Computed values

* KPdHfF7 [Pnna]: r2SCAN meta-GGA distance to the next valence band of its spin 0.00 eV